Computed values

Task: estimate the r2SCAN result for InNi2Ge (Pbcm).
Answer: E_f -0.20 eV/atom

Q: What does r²SCAN+rVV10 give for Co2CaSi3 (I4/mmm)?
A: The E_f is -0.38 eV/atom.

Task: estimate the r²SCAN+rVV10 result for PbMg5Li3Sb3 (R3m).
Answer: E_f -0.54 eV/atom

Q: What does r2SCAN give for SrPdIn (Pnma)?
A: The E_f is -0.72 eV/atom.

Task: estimate the r2SCAN result for AlBa3O5 (I4/mcm).
Answer: E_f -2.84 eV/atom

Task: estimate the r2SCAN result for titanite-type TaAlCaO5.
Answer: E_f -3.32 eV/atom

Task: estimate the r2SCAN result for AlAgPd2 (P4/mmm).
Answer: E_f -0.62 eV/atom

Q: What does r²SCAN+rVV10 give for MnZn4Te4Se (I-4)?
A: The E_f is -0.57 eV/atom.

Q: What does r²SCAN+rVV10 give for ZnSnSbP (I212121)?
A: The E_f is -0.12 eV/atom.

Q: What does r²SCAN+U give for FeCuO3 (C2/m)?
A: The E_f is -1.05 eV/atom.

When As2Te3 (C2/m) is measured, the formation enthalpy is -38 kJ/mol, or -0.0788 eV/atom.
Q: What does r²SCAN+rVV10 give for As2Te3 (P2_1/c)?
A: The E_f is 0.02 eV/atom.

Task: estimate the r2SCAN result for β-BiKSe2.
Answer: E_f -0.92 eV/atom